GaF₃(011̄2) (5-fold-coordinated site), reaction Ga* + 3 F* + 2 H2(g) → Ga vacancy + GaH2F(g) + 2 HF(g) at a top Ga atom (originally bonded to 5 F), 2.01 nm² cell by rev-vdW-DF2//r²SCAN+rVV10 (remark: r2SCAN+rVV10 missed its lab check on which materials etch) => energy of the overall reaction per atom removed 4.68 eV
β-ZrF₄(100) carrying one extra ZrF₄ formula unit, reaction Zr* + 4 F* + 4 CF3COOH(g) → Zr(CF3COO)4(g) + 4 HF(g) at the added Zr atom (originally bonded to 6 F), 1.54 nm² cell by HSE06-D3(BJ)//r²SCAN+rVV10 (remark: r2SCAN+rVV10 missed its lab check on which materials etch) => energy of the overall reaction per atom removed 2.52 eV
alpha-AlF₃ (011̄2) slab with one surplus AlF₃ formula unit on the surface, reaction Al* + 3 F* + 2 THF(g) → AlF3(THF)2(g) at the added Al atom (originally bonded to 5 F), 1.92 nm² cell by r²SCAN+rVV10 (remark: not checked against measurements) => energy of the overall reaction per atom removed 0.88 eV
MgF₂ (110) surface, reaction Mg* + 2 F* + CH3CN(g) → Mg vacancy + MgF2(CH3CN)(g) at a top Mg atom (originally bonded to 5 F), 1.58 nm² cell by HSE06-D3(BJ)//r²SCAN+rVV10 (remark: not checked against measurements) => energy of the overall reaction per atom removed 4.89 eV
fluorinated monoclinic ZrO2(-111), with 18.0 F per nm², reaction Zr* + 4 F* + 3 H2O(g) → Zr vacancy + ZrF(OH)3(g) + 3 HF(g) at a top Zr atom (originally bonded to 6 F; already out on the surface, 6.4 Å from its lattice site), in a rebuilt form of the surface, 1.33 nm² cell by ωB97M-V//r²SCAN+rVV10 (remark: r2SCAN+rVV10 missed its lab check on which materials etch; the surface has many rebuilt forms, and lower ones may exist; the surface is metastable, as it has a lower form) => energy of the overall reaction per atom removed 4.13 eV